Formula; Case; Method; Remark; Result
adsorbate-free Au (111) facet; "Si atom (in ClH2Si; bonded to 2 H and Cl, and to Au of the surface) of the adsorbed product of the step SiH2Cl2 → SiH2Cl* + Cl*, adsorbed at a surface density of 0.86 × 10¹⁴ per cm²"; r2SCAN+rVV10; "the real surface's full reconstruction is left out; the product may have lower forms"; "r(Si-H) 1.48 Å; r(Si-Cl) 2.08 Å; bond length between adsorbate Si and surface Au 2.36 Å; vertical position with respect to the top non-H surface atom prior to adsorption 2.5 Å"
clean (10-10) surface of β-Si3N4; "Si atom (in SiH3; bonded to 3 H, and to N of the surface) of reacted SiH4 (split into SiH3 (on N) and H (on Si)), adsorbed at a surface density of 0.76 × 10¹⁴ per cm²"; r2SCAN+rVV10; other products may be lower; "r(Si-H) 1.48 Å; bond length between adsorbate Si and surface N 1.75 Å; vertical position with respect to the top non-H surface atom prior to adsorption 1.7 Å"
adsorbate-free W (110) facet; "Si atom (in SiH; bonded to H, and to 4 W of the surface) of the adsorbed product of the step SiH2* → SiH* + H* (earlier: SiH4 dissociates at its bond to H, then the fragment gives H to the face), adsorbed at a surface density of 0.88 × 10¹⁴ per cm²"; r2SCAN+rVV10; the product may have lower forms; "r(Si-H) 1.49 Å; min. Si-W bond length (to surface) 2.45 Å; d_max(Si–W) to the surface 2.84 Å; vertical position with respect to the top non-H surface atom prior to adsorption 1.8 Å"
(2×1)-reconstructed Si(100) surface with one Si–NH2 and one Si–H per dimer, all Si–NH2 on the same side of the row; "surface Si atom (bonded to H and 2 Si, and to C of the adsorbate; 1.6 Å below the adsorbate-free surface's top heavy atom) beside reacted C2H4 (inserted into a surface Si-Si bond), adsorbed at a surface density of 0.85 × 10¹⁴ per cm²"; r2SCAN+rVV10; other products may be lower; "r(Si-H) 1.50 Å; shortest Si–Si bond length 2.34 Å; maximum Si–Si bond length 2.36 Å; length of the Si-C bond to the adsorbed species 1.90 Å"